Computed values

* B<sub>2</sub>AsN in P-4m2, No. 115: PET-OMat-S (machine-learned potential) (remark: without LO-TO splitting) highest zone-center phonon 805 cm⁻¹